Calculated properties

crystal; space group; case; theory; remark; result
the reaction SiH4* → SiH3* + H* on Si-terminated C54-TiSi2(111) precovered with 10.3 CH3 per nm²; -; 1.36 nm² cell; harmonic transition-state theory on optB88-vdW//rev-vdW-DF2; "the same calculation in rev-vdW-DF2 missed its lab check on clean surfaces' barriers; the layer has a lower arrangement that the search missed; the surface itself rearranges; may include a further rebuilding of the surface"; log10 of the reaction probability per collision from the gas (300 °C, if the layer doesn't block it) -9.9
bilayer of GaSe-type Ga2SeTe (Se-Ga-Ga-Te from the bottom) in AbbA CbbC stacking; -; site letters run upward through the stack, cations lowercase and anions uppercase; optB86b-vdW; not checked against measurements; "valence band maximum relative to the vacuum above -4.967 eV; conduction band minimum relative to the vacuum above -4.081 eV"
adsorbate-free W(110); -; "F atom (bonded to 2 W of the surface; one of 2 alike) of reacted SF4 (split into S (on W) and 4 × F (on W)), surface coverage 0.88 nm⁻²"; PBEsol ΔSCF on r2SCAN+rVV10 geometries; "its lab check passed, but had no case like this; other products may be lower"; core-level F 1s binding energy (from the Fermi level, calibrated to one measured line) 684.56 eV
hexagonal elemental ruthenium; P6_3/mmc, no. 194; randomly distributed substitutional Cu on Ru sites, N_defects/N_sites = 6.2/100; PBEsol; -; "typical distance from Cu to the nearest Cu 3.55 Å; typical distance from Cu to the nearest Ru 2.62 Å; typical distance from Ru to the nearest Ru 2.60 Å"
gaseous SnBrI3; -; name: bromotriiodotin; binary-encounter-Bethe (BEB) theory on Hartree-Fock orbitals with an ωB97M-V threshold; this method missed its lab check; peak total electron-impact ionization cross section 22.1 Å²
zinc-blende InP; F-43m; Be on In's site next to Se on P's site, in its lowest form at each charge; r2SCAN; -; "relaxation volume (charge 0) -17.4 Å³; slope of the formation energy with tensile biaxial strain in the (001) plane (charge 0) 68 meV/%; slope of the formation energy with tensile strain under uniaxial stress along [110] (charge 0, minimum over orientations) 28 meV/%; slope of the formation energy with tensile strain under uniaxial stress along [110] (charge 0, maximum over orientations) 39 meV/%"
polar orthorhombic hafnium(IV) oxide; Pca2_1, no. 29; Y at the Hf position, charge +1, spin 1, about C1 symmetry, nucleus: O with 3 Hf at 2.06 to 2.30 Å and 1 O at 2.32 Å, 2.81 Å from the atom with the most spin; HSE06; "a lower, rearranged state exists; the defect's images may have set the spin's place; the electron may be partly the host's own"; "isotropic ¹⁷O hyperfine coupling a -22.8 MHz; axial ¹⁷O hyperfine coupling b (A∥ = a + 2b) -29.1 MHz; quadrupole coupling eQVzz/h of ¹⁷O -6.06 MHz; field-gradient asymmetry η 0.36; net spin on the atom (in its Voronoi cell) 0.359 electrons; net s spin on the atom (in its PAW sphere) 0.008 electrons"
cobalt interfacial diffusion at the coincidence-lattice interface of Rh(111) against Si3N4(0001) in its β phase; -; 25:3 surface unit cells, twist angle 30°, in-plane strain in Si3N4 of 2% and 2%; RPBE; "the same calculation in r2SCAN missed its lab check; an idealized interface"; "migration barrier of the pair of substitutional Co and a vacancy on Rh sites (along [-101]) 1.72 eV; migration barrier of the pair of substitutional Co and a vacancy on Rh sites (along [1-21]) 1.72 eV; migration barrier of the Co interstitial or interstitialcy (along [-101]) 1.44 eV; migration barrier of the Co interstitial or interstitialcy (along [1-21]) 1.44 eV"
α-cristobalite SiO2(101) surface with 4.9 single silanol groups per nm²; -; band of the torsion of OH bonded to Si (one mode per cell) at the reacting site after the step O-SiMe3* + ZrCp(NMe2)3 → O-Zr(C5H5)(NMe2)2* + SiMe3(NMe2) (earlier: SiMe3(NMe2) binds at O-H and loses NMe2 as HNMe2), lateral cell size 1.6 nm²; rev-vdW-DF2; "not checked against measurements; the product may have lower forms"; infrared intensity (per cell, field normal to the surface) 39 km/mol
amorphous mixed oxide of indium, gallium and zinc in the atomic proportions 1:3:6; -; "O atom (bonded to 2 Ga and 1 Zn; 3.78 Å from the defect) at an O vacancy (charge +2; the missing O was bonded to 1 In and 3 Zn; nearest metals Zn at 2.0 Å, Zn at 2.0 Å, In at 2.4 Å, Zn at 2.5 Å and Zn at 2.9 Å)"; r2SCAN; "such values missed their lab check; a learned potential made the glass"; "quadrupole coupling C_Q of ¹⁷O 4.77 MHz; field-gradient asymmetry η 0.36"
hydroxylated α-Al2O3(0001), with 15.3 bridging OH per nm²; -; "C atom (in a molecule with no bond to the surface; bonded to 2 C; one of 2 alike) of intact adsorbed 3-hexyne, coverage 0.73 per nm²"; PBEsol ΔSCF on r2SCAN+rVV10 geometries; -; core-level C 1s binding energy (from the vacuum level of the adsorbate-free surface, calibrated to one measured line) 289.21 eV
a single Mn adatom on graphene under 3% of biaxial tension; -; -; r2SCAN+rVV10; -; "distance to the nearest C atom (at the easiest hop's saddle) 2.30 Å; height above the clean surface's outermost atom (at the easiest hop's saddle) 2.16 Å; Bader charge (at the easiest hop's saddle) 0.66 e; magnitude of its Hirshfeld spin moment (at the easiest hop's saddle) 5.53 μB"
amorphous indium-zinc oxide (2:1 In:Zn); -; "O atom (bonded to 2 In and 1 Zn; to 3 In and 1 Zn without the defect; 1.90 Å from the defect) at an O vacancy holding one H (charge +1; as H on metal; the missing O was bonded to 3 In and 1 Zn; nearest metals In at 2.3 Å, In at 2.4 Å, In at 2.4 Å, Zn at 2.7 Å and In at 2.9 Å)"; HSE06 on r2SCAN geometries; "such values missed their lab check; a learned potential made the glass; the structure isn't a minimum in HSE06; includes a lasting rearrangement of the glass"; quadrupole coupling C_Q of ¹⁷O 5.62 MHz
a single Ta adatom on Cu(111) under 3% of biaxial tension; -; -; transition-state theory on r2SCAN+rVV10; "not checked against measurements; only a scale, as the barrier is under 3 kT"; "rate per path of hopping in the easiest direction (25 °C) 3.1e+11 s⁻¹; rate per path of hopping in the easiest direction (100 °C) 4.6e+11 s⁻¹; rate per path of hopping in the easiest direction (250 °C) 7.3e+11 s⁻¹; rate per path of hopping in the easiest direction (400 °C) 9.3e+11 s⁻¹"
amorphous mixed oxide of indium, gallium and zinc in the atomic proportions 1:1:2; -; "Zn atom (bonded to 4 O; 3.72 Å from the defect) at an O vacancy (charge +2; the missing O was bonded to 1 In and 2 Zn; nearest metals Zn at 2.0 Å, Zn at 2.4 Å, In at 2.7 Å, Ga at 3.1 Å and Ga at 3.5 Å)"; LAK on r2SCAN geometries; "such values missed their lab check; a learned potential made the glass"; quadrupole coupling C_Q of ⁶⁷Zn 48.1 MHz
amorphous In-Ga-Zn oxide (In:Ga:Zn = 3:1:1); -; O atom (bonded to 4 In at 2.12 to 2.31 Å), defect-free, quenched sample 7; LAK on r2SCAN geometries; "such values missed their lab check; a learned potential made the glass"; quadrupole coupling C_Q of ¹⁷O 3.02 MHz